Computed values

1. D019 Fe3Sn, temperature: 300: r²SCAN (remark: without scattering by electrons or spins; metallic, and in good metals electrons carry most of the heat; the lattice part leaves out scattering by electrons, so may be too high) lattice thermal conductivity along the most conductive direction at 300 K (BTE, r2SCAN) 3.15 W m⁻¹ K⁻¹, average lattice thermal conductivity κL at 300 K without isotope scattering (Boltzmann transport equation, r2SCAN) 2.37 W m⁻¹ K⁻¹, κ_lat along the a axis at 300 K from the phonon Boltzmann equation in r2SCAN 1.96 W m⁻¹ K⁻¹, κL along b at 300 K (r2SCAN, phonon BTE) 1.96 W m⁻¹ K⁻¹, κL along c at 300 K (r2SCAN-BTE) 3.15 W m⁻¹ K⁻¹
2. GeLi8O6 in P63cm, #185: r²SCAN lattice thermal conductivity along the most conductive direction at 300 K (BTE, r2SCAN) 7.64 W m⁻¹ K⁻¹
3. As4CdGa4S in R3m, #160, temperature: 300: r²SCAN lattice thermal conductivity along the most conductive direction at 300 K (BTE, r2SCAN) 19.30 W m⁻¹ K⁻¹, average lattice thermal conductivity κL at 300 K without isotope scattering (Boltzmann transport equation, r2SCAN) 16.40 W m⁻¹ K⁻¹, four-phonon scattering rate of heat-carrying phonons normalized to their total rate at 300 K (Boltzmann equation, r2SCAN functional) 12.0 %, Λ50 at 300 K (phonon BTE, r2SCAN) 93.2 nm, κ_lat along the a axis at 300 K from the phonon Boltzmann equation in r2SCAN 19.30 W m⁻¹ K⁻¹, κL along b at 300 K (r2SCAN, phonon BTE) 19.30 W m⁻¹ K⁻¹
4. Cs2MgSnTe4 in I-42m: r²SCAN+rVV10 lattice thermal conductivity along the most conductive direction at 300 K (BTE, r2SCAN) 1.52 W m⁻¹ K⁻¹, relative increase in κph at T = 300 K with all elements monoisotopic (r²SCAN including dispersion forces) 1.7 %